formula & system & functional & remark & result \\
\hline
Cu(111) under a methylated silica monolayer that faces it with 2 methyl groups and 2 hydroxyl groups per Si8O12 cell & a model of a low-k dielectric & r2SCAN+rVV10 & not checked against measurements; an idealized interface & work of adhesion per unit area 0.236 J/m² \\
hcp Ru(0001) / Al-terminated Cmmm Al2Ti(001) junction & listed from the bottom up, matched at 15:4 surface cells, strained by up to 1.8%, each crystal's close-packed rows turned from the last one's by 13° & PBEsol & the same calculation in r2SCAN missed its lab check; an idealized interface & W$_{a}$ for Al$_{2}$Ti over Ru 4.20 J/m² \\
the bcc Mo(110) / CsCl-type OsAl(110) junction & listed from the bottom up, matched at 4:2 surface cells, strained by up to 2.6%, close-packed rows parallel & RPBE & the same calculation in r2SCAN missed its lab check; an idealized interface & W$_{a}$ for OsAl over Mo 5.03 J/m² \\
bcc Mo(110) / 4 atomic planes of hcp Ti(0001) / hcp Ru(0001) junction & listed from the bottom up, matched at 11:10:12 surface cells, strained by up to 3.6%, each crystal's close-packed rows turned from the last one's by 0° then 28° & RPBE & the same calculation in r2SCAN missed its lab check; an idealized interface; a lower electronic state may exist & work of adhesion (between the lower Mo and the Ti) 4.21 J/m²; W$_{ad}$ (Ti/upper Ru) 4.42 J/m² \\
the rock-salt TiN(001) / fcc Ir(111) junction & listed from the bottom up, matched at 11:16 surface cells, strained by up to 1.8%, each crystal's close-packed rows turned from the last one's by 4° & PBEsol & the same calculation in r2SCAN missed its lab check; an idealized interface; a lower structure may exist & W$_{ad}$ (Ir on TiN) 2.06 J/m² \\
CsCl-type RuAl(110) / CsCl-type IrAl(110) junction & listed from the bottom up, strained by up to 0.2%, close-packed rows parallel & RPBE & the same calculation in r2SCAN missed its lab check; an idealized interface & W$_{adh}$ for RuAl (bottom)/IrAl (top) 4.13 J/m² \\
Ir/TaN/Ir via interface, fcc Ir(111) on both sides, with 7 atomic planes of Ta-terminated rock-salt TaN(111) & listed from the bottom up, matched at 4:3:4 surface cells, strained by up to 0.7%, each crystal's close-packed rows turned from the last one's by 30° then 30°, the two leads twinned & PBEsol & the same calculation in r2SCAN missed its lab check; an idealized interface & work of adhesion per unit area of the upper Ir to the TaN 6.31 J/m² \\
the fcc Ir(111) / C11b MoSi2(110) junction & listed from the bottom up, matched at 3:1 surface cells, strained by up to 2.2%, close-packed rows parallel & r2SCAN & this method missed its lab check; an idealized interface & W$_{a}$ for MoSi$_{2}$ over Ir 4.61 J/m² \\
CsCl-type RhAl(110) / 4 atomic planes of hcp Ru(0001) / CsCl-type RhAl(110) junction & listed from the bottom up, matched at 5:10:5 surface cells, strained by up to 3.3%, close-packed rows parallel & RPBE & the same calculation in r2SCAN missed its lab check; an idealized interface & Dupré work of adhesion W$_{A}$ between Ru and the RhAl on top of it 3.27 J/m² \\
bcc W(001) / 4 atomic planes of rock-salt TiN(001) / bcc W(001) junction & listed from the bottom up, strained by up to 2.9%, close-packed rows parallel & r2SCAN & this method missed its lab check; an idealized interface; it has moments that may be an artifact & work of adhesion per unit area of the upper W to the TiN 5.49 J/m² \\
the hcp Ru(0001) / I4/mmm Al4Ca(100) junction & listed from the bottom up, matched at 29:4 surface cells, strained by up to 2.2%, each crystal's close-packed rows turned from the last one's by 9° & RPBE & the same calculation in r2SCAN missed its lab check; an idealized interface & W$_{a}$ for Al$_{4}$Ca over Ru 2.86 J/m² \\
the CsCl-type NiAl(110) / one sheet of h-BN / CsCl-type NiAl(110) junction & listed from the bottom up, matched at 9:20:9 surface cells, strained by up to 1.6%, each crystal's close-packed rows turned from the last one's by 14° then 14°, taking the sheet's zigzag rows & rev-vdW-DF2 & the same calculation in r2SCAN missed its lab check; an idealized interface; a lower structure may exist & work of adhesion (between the h-BN and the upper NiAl) 0.34 J/m² \\